r²SCAN+rVV10 gives NaSn4Te5 (space group Immm) a ΔHf of -0.41 eV per atom.
DFT-HSE06 gives Cd4ZnO5 (space group R3m, #160) a ΔHf of -1.07 eV per atom.
DFT-r2SCAN predicts that MoCr3 (space group Cmcm, #63) has a ΔHf of 0.10 eV per atom.
DFT-r2SCAN gives SrTm2O4 (space group Pnma, #62) a ΔHf of -3.74 eV per atom.
r²SCANh predicts that Ca3GaAs3 (space group Pnma) has a ΔHf of -1.22 eV per atom.
DFT-r2SCAN predicts that Ac4As3Se (space group Cmmm) has a ΔHf of -1.93 eV per atom.
DFT-r2SCAN predicts that LaRh3Sb2 (space group Pnma, #62) has a ΔHf of -0.73 eV per atom.
DFT-r2SCAN predicts that hexagonal perovskite Ba3NiIr2O9 has a ΔHf of -1.88 eV per atom.
DFT-r2SCAN predicts that Sc3C (space group R-3m, #166) has a ΔHf of -0.36 eV per atom.
DFT-r2SCAN gives MoGeAs (space group C2/m, #12) a ΔHf of -0.18 eV per atom.
DFT-r2SCAN gives LaAgHg5 (space group P4/mmm, #123) a ΔHf of -0.28 eV per atom.
r²SCAN+rVV10 predicts that cubic BaSnO3 (space group Pm-3m) has a ΔHf of -2.56 eV per atom.
DFT-r2SCAN predicts that CaYZn4 (space group Imm2, #44) has a ΔHf of -0.39 eV per atom.
DFT-r2SCAN predicts that Al2WO6 (space group P-31m) has a ΔHf of -2.83 eV per atom.
DFT-HSE06 predicts that Ca2HgZnS4 (space group I-42m, #121) has a ΔHf of -1.28 eV per atom.
DFT-r2SCAN gives Fe3Ni (space group P63/mmc, #194) a ΔHf of 0.05 eV per atom.
DFT-r2SCAN gives KCu6P2 (space group P4/mmm, #123) a ΔHf of -0.18 eV per atom.
r²SCAN+rVV10 gives CuMg2GaSe4 (space group I-42m, #121) a ΔHf of -0.97 eV per atom.
r²SCAN+rVV10 gives AgGaTe2 (silver gallium telluride) (space group I-42d, #122) a ΔHf of -0.30 eV per atom. When it is measured, the formation enthalpy is -140.2 kJ/mol.
r²SCAN+U predicts that PdCr2O6 (space group Pnnm, #58) has a ΔHf of -1.51 eV per atom.
DFT-r2SCAN predicts that NbSiSb (space group P4/nmm, #129) has a ΔHf of -0.46 eV per atom.
DFT-PBEsol gives ScZr3N4 (space group Pm-3m, #221) a ΔHf of -2.00 eV per atom.
DFT-r2SCAN gives Th2C (space group Fd-3m, #227) a ΔHf of -0.25 eV per atom.
DFT-r2SCAN gives hexagonal Sc3In a ΔHf of -0.38 eV per atom.